r2SCAN meta-GGA predicts that RhAgZn6 intermetallic (Pmm2, no. 25) has a mean net atomic charge of Rh from Bader analysis of -0.76 e, a mean net atomic charge of Ag from Bader analysis of -0.38 e and a mean net atomic charge of Zn from Bader analysis of 0.19 e.
HSE06 hybrid DFT predicts that calcium iron oxide (Ca4Fe9O17) (P1, no. 1) has a theoretical Eg^dir of 0.94 eV.
r2SCAN meta-GGA gives titanium palladium oxide (Ti3PdO) (Pm-3m, no. 221) a CIELAB lightness of 80, a color coordinate a* of -9, a CIELAB b* (+ yellow, − blue) of 13 and a CIELAB chroma C* of 16.
r2SCAN meta-GGA gives Mg2In3Sn intermetallic (Fmmm, no. 69) a Sn 5p orbital occupancy per atom of 3.0 and a Sn 5p-band center vs. EF (occupied states) of -2.87 eV.
r²SCAN+U shifted to the HSE06 gap predicts that BiNiB3O7 (Aem2, no. 39) has a static refractive index n(0) of 1.97, an ε_inf of 3.89, a n(589 nm) of 2.01, a long-wavelength refractive-index anisotropy of 0.034, a birefringence at a wavelength of 589 nm of 0.039 and an Abbe value of 37.
r2SCAN meta-GGA gives nickel aluminum phosphide (Ni7AlP2) (I4/mmm, no. 139) a nickel 3d density of states at the Fermi energy per eV per nickel atom of 0.49, an aluminum 3p density of states at the Fermi energy per eV per aluminum atom of 0.14 and a phosphorus 3p density of states at the Fermi energy per eV per phosphorus atom of 0.34.
r²SCAN shifted to the HSE06 gap predicts that ZnSnP4O12 (C2/c, no. 15) has an index of refraction at 57° to the a-axis for a wavelength of 589 nm of 1.70, a refractive index for 589 nm light polarised parallel to the b-axis of 1.70 and a refractive index at 589 nm at 27° to the c axis of 1.75.
r2SCAN meta-GGA predicts that barium iridium oxide (Ba4Ir2O9) (P-3m1, no. 164) has an intraband plasma frequency of 1.64 eV, an RMS Fermi velocity of 3.12 ×10⁵ m/s, a ρλ of 57.5 ×10⁻¹⁶ Ω m², an ωp,min of 0.50 eV, a highest plasma frequency ωp in any direction of 1.98 eV and a figure of merit ρλ along the optimal transport axis of 39.7 ×10⁻¹⁶ Ω m².